{"formula": "Er5Ni2In", "sg": "I4/mcm", "xc": "r2SCAN", "theoretical density [g cm⁻³]": 9.38, "formation energy with respect to competing phases [meV/atom]": 29, "density of states at the Fermi energy [per eV per atom]": 0.92}
{"formula": "Sr2SiS4", "sg": "P2_1/m", "xc": "r²SCAN's bands fitted to HSE06's (with spin-orbit coupling)", "electronic band gap used (HSE06 hybrid functional, spin-orbit effects included) [eV]": 3.95}
{"formula": "Cs4O", "sg": "I4_1/amd", "case": "(100) facet", "xc": "r²SCAN+rVV10", "specific surface energy [J/m²]": 0.07}
{"formula": "Sr2CoSbO6", "sg": "C2/m", "xc": "r²SCAN+rVV10, calibrated", "¹²¹Sb Mössbauer isomer shift [mm/s]": 8.16}
{"formula": "BiCuSe", "sg": "Pmn2_1", "xc": "the Boltzmann equation for a metal (r²SCAN, scaled by Ziman's formula, with PBEsol's spin-orbit correction)", "phonon-limited resistivity at 77 K from the Ziman formula (r2SCAN, including any spin-orbit correction) [μΩ-cm]": 16.22}
{"formula": "CuPt-ordered GaAlAs2", "sg": "R3m", "xc": "HSE06", "calculated lowest direct bandgap [eV]": 1.77}
{"formula": "Ni2B", "sg": "I4/mcm", "xc": "r2SCAN", "G [GPa]": 114, "elastic modulus [GPa]": 300}
{"formula": "BaGdCuO2(BO3)", "sg": "P4bm", "xc": "r2SCAN", "average volume per atom [Å^3/atom]": 12.4}